Computed values

| crystal | space group | functional | calculated smallest direct gap [eV] |
|---|---|---|---|
| WSeTe | P3m1 | SCAN | 0.624 |
| CdZn3SeSTe2 | Cm | PBE0 | 2.204 |